Ta2GeP (space group Pc) | r²SCAN | electronic density of states near the Fermi level (within about 0.4 eV): 0.536 states/eV per atom | highest Gamma-point phonon wavenumber of the calculated cell: 368.6 cm-1
TaN (space group P63/mmc) | r²SCAN | electronic density of states near the Fermi level (within about 0.4 eV): 0.258 states/eV per atom | highest Gamma-point phonon wavenumber of the calculated cell: 602.0 cm-1
ordered PtSe1.2Te0.8 (space group P3m1) | r2SCAN+SOC | electronic density of states near the Fermi level (within about 0.4 eV): 0.316 states/eV per atom
Nb10GaGe (space group C2/m) | PBEsol | electronic density of states near the Fermi level (within about 0.4 eV): 0.858 states/eV per atom | isotropic shear modulus μ (Hill approximation): 51.33 GPa | VRH Young's modulus: 140.7 GPa | highest Gamma-point phonon wavenumber of the calculated cell: 248.5 cm-1 | Nb5Ge–Nb5Ga mixing energy (Cmmm endmembers as reference): -1.308 meV atom⁻¹ | VRH Poisson's ratio: 0.370
TiCo2Ga (space group I4/mmm) | LDA | electronic density of states near the Fermi level (within about 0.4 eV): 0.720 states/eV per atom | spin polarization near the Fermi level: 20.27 % | maximum local spin moment: 0.463 μ_B
ordered Ti4FeZn0.5Cd0.5 (space group I4/mmm), +0.75% [001] uniaxial strain | TASK | electronic density of states near the Fermi level (within about 0.4 eV): 0.613 states/eV per atom
Sc2HfInC (space group P4/mmm) | r²SCAN | electronic density of states near the Fermi level (within about 0.4 eV): 0.393 states/eV per atom
RuCoGa2 (space group C2/m) | r2SCAN+rVV10 | electronic density of states near the Fermi level (within about 0.4 eV): 0.538 states/eV per atom
TiCr3N4 (space group Pm-3m) | BEEF-vdW (remark: not the ground state) | electronic density of states near the Fermi level (within about 0.4 eV): 0.502 states/eV per atom | spin polarization near the Fermi level: 39.91 % | isotropic shear modulus μ (Hill approximation): 162.9 GPa | VRH Young's modulus: 396.1 GPa | highest Gamma-point phonon wavenumber of the calculated cell: 496.6 cm-1 | maximum local spin moment: 2.577 μ_B
SrLaPd6Au4 (space group Immm) | HISS | electronic density of states near the Fermi level (within about 0.4 eV): 0.232 states/eV per atom
Nb2Co3Ni3 (space group C222) | PBEsol+SOC | electronic density of states near the Fermi level (within about 0.4 eV): 1.044 states/eV per atom | maximum local spin moment: 0.960 μ_B | max. abs. orbital moment on a single atom: 0.052 μ_B
NbMoCr2C2 (space group P4mm) | PBEsol | electronic density of states near the Fermi level (within about 0.4 eV): 0.652 states/eV per atom
HfNbTiN3 (space group P312) | r2SCAN+rVV10 | electronic density of states near the Fermi level (within about 0.4 eV): 0.508 states/eV per atom
HgPb3Sn2Te6 (space group C2/m) | HSE06 | electronic density of states near the Fermi level (within about 0.4 eV): 0.185 states/eV per atom
ordered HfSi0.25Ge0.75 (space group Pm) | LDA | electronic density of states near the Fermi level (within about 0.4 eV): 0.286 states/eV per atom
CrWPt10 (space group I4/mmm) | r²SCAN | electronic density of states near the Fermi level (within about 0.4 eV): 1.033 states/eV per atom | spin polarization near the Fermi level: -4.47 % | highest Gamma-point phonon wavenumber of the calculated cell: 265.3 cm-1 | maximum local spin moment: 2.397 μ_B | CrPt5–WPt5 mixing energy (P4/mmm endmembers as reference): -6.202 meV atom⁻¹
Pd2Si (space group P4/nmm) | PBEsol | electronic density of states near the Fermi level (within about 0.4 eV): 0.177 states/eV per atom
PdNi2AuSn2 (space group Cmmm) | AM05 | electronic density of states near the Fermi level (within about 0.4 eV): 0.587 states/eV per atom
BaSrCoPdN (space group Imma) | r²SCAN | electronic density of states near the Fermi level (within about 0.4 eV): 0.430 states/eV per atom | highest Gamma-point phonon wavenumber of the calculated cell: 835.2 cm-1
Zr2TaRu6Zn3 (space group Cmmm) | r²SCAN | electronic density of states near the Fermi level (within about 0.4 eV): 0.767 states/eV per atom
Au6LiAg (space group Cmmm) | WC | electronic density of states near the Fermi level (within about 0.4 eV): 0.277 states/eV per atom
C15 ZrCr2 | mBEEF | electronic density of states near the Fermi level (within about 0.4 eV): 0.832 states/eV per atom
ordered VSi0.75Ge0.25 (space group R3) | LDA | electronic density of states near the Fermi level (within about 0.4 eV): 0.633 states/eV per atom
Zr3Rh2Cu (space group P4/mmm) | vdW-DF-cx | electronic density of states near the Fermi level (within about 0.4 eV): 0.877 states/eV per atom
Rh2Al3 (space group I4/mmm) | PBEsol | electronic density of states near the Fermi level (within about 0.4 eV): 0.471 states/eV per atom | highest Gamma-point phonon wavenumber of the calculated cell: 385.9 cm-1
A15 Nb3Pt | LAK | electronic density of states near the Fermi level (within about 0.4 eV): 1.072 states/eV per atom
Cd5MgS4Se2 (space group P-3m1) | PBEsol (remark: doubtful) | electronic density of states near the Fermi level (within about 0.4 eV): 0.119 states/eV per atom
Pd2B (space group I4/mcm) | PBEsol+SOC | electronic density of states near the Fermi level (within about 0.4 eV): 0.394 states/eV per atom
MnTe (space group F-43m) | PBEsol | electronic density of states near the Fermi level (within about 0.4 eV): 0.683 states/eV per atom | spin polarization near the Fermi level: -64.91 % | highest Gamma-point phonon wavenumber of the calculated cell: 186.2 cm-1 | maximum local spin moment: 4.410 μ_B; vs experiment: MnTe (NiAs type, P63/mmc): ordered moment 5 μB (for Mn)
V10AgAu (space group C2/m) | HSE06 | electronic density of states near the Fermi level (within about 0.4 eV): 0.800 states/eV per atom
TaNbAu3 (space group Cmcm) | LDA (VWN) | electronic density of states near the Fermi level (within about 0.4 eV): 0.708 states/eV per atom
Hf2ZrCrN2 (space group Amm2) | HSE06 | electronic density of states near the Fermi level (within about 0.4 eV): 0.399 states/eV per atom | spin polarization near the Fermi level: 14.13 % | maximum local spin moment: 2.782 μ_B